Calculated properties

1. monoclinic (P21/c) ZrO2 with Gd on 3.12% of the cation sites and Nb on 3.12% of the cation sites, stress-free, one quasi-random Zr30GdNbO64 cell: HSE06 on r²SCAN+rVV10 geometries (remark: not checked against measurements; 4f levels left out) calculated band gap (counting any defect levels) 4.60 eV
2. Pca2₁ ZrO₂ with 3.12% Mg on cation sites, compensated by vacancies on 1.56% of O sites, in-plane lattice fixed to the polar phase's (001) plane at 0% biaxial strain, most stable orientation of this phase, one Zr₃₁MgO₆₃ special quasirandom structure: LDA (remark: not checked against measurements) calculated band gap (counting any defect levels) 3.56 eV
3. planar-constrained hexagonal h-AlN with 8.33% of the cations replaced by La, lattice-matched in plane to wurtzite (0001), biaxially strained by +1%, one SQS supercell (Al₄₄La₄N₄₈): r²SCAN+rVV10 (remark: the same calculation in HSE06 missed its lab check) calculated band gap (counting any defect levels) 2.89 eV
4. 180° domain wall on (100) in polar orthorhombic (Pca21) ZrO₂, tetragonal pattern retained, polar layers in registry, +2% biaxial strain perpendicular to the polar axis: r²SCAN+rVV10 (remark: not checked against measurements) calculated band gap (of a single domain, on the supercell's k-mesh) 4.40 eV, calculated band gap (with the walls, on the supercell's k-mesh) 4.39 eV, valence band edge relative to a single domain's -0.01 eV, conduction band edge relative to a single domain's -0.02 eV